First-principles data

r2SCAN+U gives Fe2LiCl5 [I4_1/amd] a net moment of 0.00 μB/atom. HSE06 hybrid DFT gives delafossite copper tantalum nitride [R-3m] a net moment of 0.00 μB/atom. r2SCAN meta-GGA gives GaLaSi [I4_1md] a net moment of 0.00 μB/atom. r2SCAN meta-GGA gives ordered Hf0.5Zr0.5Fe2 [F-43m] a net moment of 1.21 μB/atom.